Calculations on a neutral Y vacancy defect in Y4MgTe5 (I4/m) (30 atoms per supercell) with DFT-HSE06 yield a D(E) averaged from about 0.4 eV below to about 0.4 eV above EF of 0.404 states/eV per atom. Calculations on a neutral Ti-on-Sn antisite (site 2 of 3) in TiSn3NbS10 (P3m1) (45-atom cell) with rVV10 yield a D(E) averaged from about 0.4 eV below to about 0.4 eV above EF of 0.282 states/eV per atom. Calculations on a neutral Rh vacancy defect in RhMnNb6 (Pm-3) (32 atoms per supercell) with DFT-HSE06 yield a D(E) averaged from about 0.4 eV below to about 0.4 eV above EF of 0.704 states/eV per atom. Calculations on Ni5Pd4Fe2Mn (P4/mmm) with rVV10 yield a D(E) averaged from about 0.4 eV below to about 0.4 eV above EF of 0.928 states/eV per atom, a spin polarization ratio near the Fermi energy of -38.39 % and a maximum local spin moment of 3.256 μ_B. Calculations on Au8AgZn5 (I-4) with DFT-r2SCAN yield a D(E) averaged from about 0.4 eV below to about 0.4 eV above EF of 0.272 states/eV per atom. With DFT-HSE06, we obtain for Mg substituting for Zn (9-fold site) in Y3Zn4Al7 (C2/m) (1 in 12) a D(E) averaged from about 0.4 eV below to about 0.4 eV above EF of 0.298 states/eV per atom. With MGGAC, we obtain for PtTiSe3Te (Cm) (remark: doubtful: the average over energy may be far from the value at the Fermi level itself, and can even change the other way) a D(E) averaged from about 0.4 eV below to about 0.4 eV above EF of 0.167 states/eV per atom. With BEEF-vdW, we obtain for ZnAg2SiSe2Te2 (Fmm2) a D(E) averaged from about 0.4 eV below to about 0.4 eV above EF of 0.102 states/eV per atom.